Computed values

[DFT-PBEsol] cobalt (Co) (space group P63/mmc, no. 194), (0001) cleavage through a layer of substitutional Li on Co sites, 4.78 Li per nm² or 1 per 4 primitive cells of the plane, neutral cell, cut between atomic planes 1.98 Å apart (remark: not checked against measurements): relaxed work of separation W_sep (both surfaces combined) = 4.37 J m⁻²
[PBEsol on rescaled r²SCAN geometries] NbC (space group Fm-3m), cleavage on the (110) plane, with a stepped cut in a cell of 4.48 × 6.34 Å (remark: not checked against measurements; may be of another magnetic state; may depend on the slab's thickness): relaxed work of separation W_sep for the lowest-energy structure found with r2SCAN (both surfaces combined) = 5.16 J m⁻²
[PBEsol on rescaled r²SCAN geometries] strontium titanate (SrTiO3) (space group Pm-3m, no. 221), brittle cleavage parallel to the (100) crystallographic plane, cubic perovskite structure, cut between atomic planes 1.95 Å apart, with Sr and O outermost on one side and Ti and O on the other (remark: not checked against measurements; in r2SCAN the structure is unstable, or nearly so, even before it's strained; may depend on the slab's thickness): relaxed cleavage energy (sum over both faces, 1×1 cell) = 2.28 J m⁻², unrelaxed cleavage energy (total for both faces) = 2.68 J m⁻²
[DFT (r2SCAN)] molybdenum (Mo) (space group Im-3m, no. 229), brittle cleavage parallel to the (100) crystallographic plane, cut between atomic planes 1.58 Å apart, reconstructed in a cell of 4.46 × 4.46 Å (remark: not checked against measurements; r2SCAN probably overstates the clean faces' magnetism): relaxed work of separation W_sep for the lowest-energy structure found with r2SCAN (both surfaces combined) = 6.84 J m⁻²
[PBEsol on rescaled r²SCAN geometries] aluminum (Al) (space group Fm-3m, no. 225), (111) cleavage through a layer of substitutional Zr on Al sites, 3.63 Zr per nm² or 1 per 4 primitive cells of the plane, neutral cell, cut between atomic planes 2.30 Å apart (remark: not checked against measurements): relaxed work of separation W_sep (both surfaces combined) = 2.15 J m⁻²
[r²SCAN+rVV10 on r²SCAN geometries] titanium nitride (TiN) (space group Fm-3m, no. 225), brittle cleavage parallel to the (100) crystallographic plane, cut between atomic planes 2.12 Å apart, with Ti and N outermost on both sides (remark: not checked against measurements): relaxed cleavage energy (sum over both faces, 1×1 cell) = 3.60 J m⁻², unrelaxed cleavage energy (total for both faces) = 4.22 J m⁻², maximum traction under rigid separation (estimated at the r2SCAN peak-traction opening) = 33.8 GPa
[PBEsol on rescaled r²SCAN geometries] carbon (C) (space group Fd-3m, no. 227), brittle cleavage parallel to the (111) crystallographic plane, cut between atomic planes 1.54 Å apart (remark: not checked against measurements; may be of another magnetic state): relaxed cleavage energy (sum over both faces, 1×1 cell) = 11.22 J m⁻², unrelaxed cleavage energy (total for both faces) = 12.80 J m⁻², maximum traction under rigid separation (estimated at the r2SCAN peak-traction opening) = 106.2 GPa
[HSE06 on r²SCAN geometries] GaSb (space group F-43m), cleavage on the (110) plane, cut between atomic planes 2.17 Å apart, with Ga and Sb outermost on both sides (remark: not checked against measurements): relaxed cleavage energy (sum over both faces, 1×1 cell) = 1.074 J m⁻²